r²SCAN predicts that an atomically thin sheet of TaWS3Se in #6 (N = 3 layers) (remark: doubtful) has a work function of 5.69 eV. LDA predicts that Nb2W2CN3 in #156 has a density of states within about 0.4 eV of the Fermi level of 0.270 states/eV per atom. r²SCAN predicts that TaWMo2Ru2Pt2 in #65 has a density of states within about 0.4 eV of the Fermi level of 0.617 states/eV per atom and an energy of mixing from WMoRuPt and TaMoRuPt in the Pmmm structure of -3.106 meV/atom. As measured, undoped CaTiO3 (orthorhombic, Pnma) has a band gap of 3.6 eV. CAM-B3LYP gives the Zn_Ca defect in orthorhombic CaTiO3 in #62 (1 of 8 replaced) a computed widest gap near the Fermi level of 7.316 eV and a computed gap between filled and empty levels of 7.316 eV. PBEsol+DMFT gives an atomically thin sheet of NbSn2S6 in #162 (1L nanosheet) a computed band gap of 0.00 eV. r2SCAN+rVV10+SOC predicts that an atomically thin sheet of TiPtSe4 in #12 (1L nanosheet) (remark: doubtful: it includes the strain energy of another functional's geometry) has a formation energy of -0.75 eV/atom. LDA predicts that the Fe_Mn defect in a sheet of MnS2 (dopant: Fe, 25%) has a work function of 5.81 eV. GW (G₀W₀@HSE06) gives ordered ZnSe0.4Te0.6 in #44 a computed widest gap near the Fermi level of 2.252 eV and a computed gap between filled and empty levels of 2.252 eV. r²SCAN gives an atomically thin sheet of CaBi2S4 a computed widest gap near the Fermi level of 1.978 eV and a computed gap between filled and empty levels of 1.978 eV. bond-order (force field) predicts that ordered CdSe0.2Te0.8 in #44 has a shear modulus (Hill average) of 17.20 GPa, a Young's modulus (Hill average) of 45.07 GPa, a Poisson's ratio (Hill average) of 0.310, a longitudinal speed of sound in a polycrystal of 3.267 km/s, a transverse speed of sound in a polycrystal of 1.713 km/s and an elastic Debye temperature of 178.5 K. LDA predicts that an atomically thin sheet of Bi2S2Se in #166 (N = 2 layers) has a cleavage energy of 0.22 J/m2. PBEsol+DMFT predicts that the Ni_Pt defect (next to 8 Al and 4 Pt) in MnPt3Al2 in #123 (1 of 12 replaced) has a largest lasting moment of a d shell in the paramagnet of 3.914 μB and a largest instantaneous moment of a d shell of 4.010 μB. HISS gives the (100) facet of Nb2Ni in #140 (d_slab = 12.3 Å) (remark: doubtful: it includes the strain energy of another functional's geometry) a surface energy of 2.72 J/m2. r²SCAN gives a neutral Si-on-Bi antisite in a sheet of SiBiTe3 (30-atom cell) a height between the outermost atoms of 4.000 Å, a mean outward shift of the defect site's first shell of neighbours of -0.260 Å and a largest shift of a host atom of 0.260 Å. r²SCAN predicts that I substituting for Te in Cs2PbTe2 in C2/c (1 in 12) has a net spin moment of the cell of 1 μB and a largest spin moment on one atom of 0.284 μB. EAM (force field) predicts that the (001) facet of Ta8Pt in #69 (d_slab = 6.8 Å) has a surface energy of 2.06 J/m2. HSE06 predicts that the (110) facet of Hf3MoRu2 in #123 (d_slab = 9.1 Å) has a work function of 4.39 eV. LDA gives the Sn_Bi defect (site 1 of 3) in Bi4Se3O4 in #38 (dopant: Sn, 8.33%) (remark: doubtful) a net spin moment of the cell of 0.000 μB and a largest spin moment on one atom of 0.000 μB. PET-OMat-S (machine-learned potential) gives AuInSb in #216 a volume of 26.1 Å³/atom. r²SCAN gives Cl substituting for O (3-fold site) in La2PbSnO6 in R3 (1 in 24) (remark: doubtful) a substitution energy of 2.93 eV. PBEsol predicts that ordered Zn0.75Hg0.25S0.25Se0.75 in #6 has a formation energy of -0.54 eV/atom. PBEsol gives the S_Se defect in a sheet of Ta2BSe2 (1 of 14 replaced) (remark: doubtful) a work function of 5.13 eV. r2SCAN+D3(BJ) predicts that an atomically thin sheet of Y2CI2 in #164 (N = 2 layers) has an electron affinity of 4.51 eV. HSE06 gives the neutral V_N defect (next to 6 Sc) in Sc3In2GaN6 in #164 (36-atom host supercell, chemical potentials taken from the elemental phases) (remark: doubtful: it includes the strain energy of another functional's geometry) a formation energy of 4.21 eV.